We ran r2SCAN+rVV10 on the reaction O-H* + MoO2Cl2 → O-MoO2Cl* + HCl on Si(100)-2×1 fully covered by H–Si–Si–OH dimers with the same orientation along the row (1.18 nm² cell) (remark: this method missed its lab check on barriers) and found that its activation barrier (from the adsorbed state) is 0.70 eV and its transition-state energy (relative to the separated reactants) is -0.24 eV.
When the etch step (*O)2SiCl2 + HCl(g) + H2O(g) → (*O)SiCl3 + *OH + H2O(g) (HCl breaking the Si-O back bond, with H2O as the proton's relay; once the site has reacted with 1 HCl) on noncrystalline SiO₂ surface with 4.1 OH per 100 Å² (at the Si that starts bonded to O at 1.60, O at 1.61, Cl at 2.02 and Cl at 2.04 Å, whose 1.61 Å bond breaks, 1.45 nm² cell) is calculated with HSE06-D3(BJ)//r2SCAN+rVV10 (remark: r2SCAN+rVV10 missed its lab check on barriers; one patch of a glass that a learned potential made; one site of one small amorphous model; the surface is metastable, as it has a lower form), the activation barrier (from the adsorbed state) is 1.02 eV, the transition-state energy (relative to the separated reactants) is -0.19 eV, the reverse barrier (from the adsorbed products) is 0.47 eV and the overall barrier (largest rise from any state to a later one, desorption included) is 1.07 eV.
We ran r2SCAN+rVV10 on the reaction Ga(CH3)3(g) → Ga(CH3)2* + CH3* (dissociative adsorption) at two bonded surface atoms (bare Ge and bare Ge) on hydrogen-passivated germanium (110) surface outside the reaction site (1.36 nm² cell) (remark: this method missed its lab check on barriers; no saddle was found; the barrier from the intact adsorbed state is unknown) and found that its activation barrier (from the start of the path) is 0.00 eV.
When the reaction O-H* + O-ZnEt* → (O)2Zn* + C2H6 (later ligand exchange; following O-H* + ZnEt2 → O-ZnEt* + C2H6; the grafted Zn is bonded to one O and one OH of the surface) on m-HfO₂(1̄11) surface with mixed hydroxylation, 2.3 bridging and 2.3 terminal OH per nm² (1.31 nm² cell) is calculated with r2SCAN+rVV10 (remark: this method missed its lab check on barriers), the activation barrier is 1.72 eV and the reverse barrier (from the adsorbed products) is 0.92 eV.
We ran ωB97M-V//r2SCAN+rVV10 on the reaction NH2* + APTES → C9H22NO3Si* + NH3 (APTES = (3-aminopropyl)triethoxysilane) on a-Si₃N₄ slab terminated by NH₂ (4.3 nm⁻²) and NH (4.3 nm⁻²) (1.16 nm² cell) (remark: r2SCAN+rVV10 missed its lab check on barriers; crowded by its periodic images; its edge-sharing tetrahedra may be unusually reactive; one patch of a glass that a learned potential made; the slab has a lower form) and found that its activation barrier (from the adsorbed state) is 1.88 eV and its transition-state energy (relative to the separated reactants) is 0.45 eV.
When the etch step (*Ge)(*Si)(*SiCl)GeCl + Cl2(g) → (*Si)(*SiCl)GeCl2 + *GeCl (Cl2 breaking the Ge-Ge back bond) on Cl/Si₀.₅Ge₀.₅(100)-(2×1) at a coverage of one Cl on each dimer atom (at the Ge that starts bonded to Cl at 2.16, Si at 2.40, Si at 2.47 and Ge at 2.44 Å, whose 2.44 Å bond breaks, 1.22 nm² cell) is calculated with rev-vdW-DF2//r2SCAN+rVV10 (remark: r2SCAN+rVV10 missed its lab check on barriers; a lower path may exist; one random arrangement of the alloy), the activation barrier (from the adsorbed state) is 0.85 eV, the transition-state energy (relative to the separated reactants) is 0.65 eV, the reverse barrier is 2.00 eV and the overall barrier (largest rise from any state to a later one) is 0.85 eV.
We ran r2SCAN+rVV10 on the reaction MoOCl4 → MoOCl3* + Cl* at a full inhibitor layer of butylphosphonic acid (bound by BuPO3H2 → PC4H10O3* + ½ H2; 5.4 per nm²), less one molecule per cell, on clean W(110) (1.48 nm² cell) (remark: not checked against measurements; the adsorbed precursor is ionized, so this holds only at about one per cell; the inhibitors move aside, over an unknown barrier; the reference layer relaxed to a lower form) and found that its activation barrier (from the adsorbed state) is 0.65 eV.
When the reaction MoOF4 → MoOF3* + F* on non-crystalline TiO₂ with 4.1 surface OH groups per square nanometer (1.46 nm² cell) is calculated with r2SCAN+rVV10 (remark: this method missed its lab check on barriers; a lower path may exist; one patch of a glass that a learned potential made), the activation barrier (from the adsorbed state) is 0.75 eV and the transition-state energy (relative to the separated reactants) is -0.75 eV.
We ran r2SCAN on r2SCAN+rVV10 geometries on the reaction Mg-O + H2O → Mg-OH + H-O of one molecule with one Mg-O bond in amorphous phase of MgSiO₃ (at one 3.04 Å bond picked as typical, with the attacked Mg bonded to 5 O, and the leaving O to 2 Si at angles of 77° and 149° to the bond) (remark: barely checked against measurements; a learned potential made the glass; other bonds change too; probably about 0.2 eV too low, to judge by coupled cluster on molecules; the search is unsure in glasses with a metal; includes the molecule's move from another atom, where it may react more easily; the attacked bond doesn't fully break) and found that its activation barrier (from the molecule's lowest state beside the bond) is 1.86 eV.
We ran PBE0-D3(BJ) on r2SCAN+rVV10 geometries on the reaction P=O + NH3 → P(NH2)-OH of one molecule with one P=O bond in borophosphosilicate glass (Si₂₈B₆P₄O₇₅, B:P:Si = 3:2:14) (at one 1.46 Å bond picked for a low product, with the attacked P bonded to 4 O, and the double bond's O to 1 P) (remark: barely checked against measurements; the glass is a bond-switching model; other bonds change too; probably about 0.2 eV too low, to judge by coupled cluster on molecules; includes the molecule's move from another atom, where it may react more easily) and found that its activation barrier (from the molecule's lowest state beside the bond) is 3.49 eV.
When the reaction Ge2H6(g) → GeH3* + GeH3* (dissociative adsorption) at the two atoms of one dimer (bare Si and bare Si) on otherwise H-covered Si(001)-2×1, with one C atom just under the site (2.36 nm² cell) is calculated with rev-vdW-DF2//r2SCAN+rVV10 (remark: r2SCAN+rVV10 missed its lab check on barriers; a lower path may exist), the activation barrier (from the adsorbed state) is 0.81 eV, the transition-state energy (relative to the separated reactants) is 0.27 eV, the reverse barrier is 2.75 eV and the overall barrier (largest rise from any state to a later one) is 0.81 eV.
When the etch step Cl2(g) → Cl (on 1 Mg) + Cl (on 1 O) (Cl2 breaking its Cl-Cl bond) on MgO(100) (clean surface) (1.41 nm² cell) is calculated with RPBE//r2SCAN+rVV10 (remark: not checked against measurements; a lower path may exist), the activation barrier (from the adsorbed state) is 1.09 eV, the transition-state energy (relative to the separated reactants) is 0.80 eV and the reverse barrier is 0.23 eV.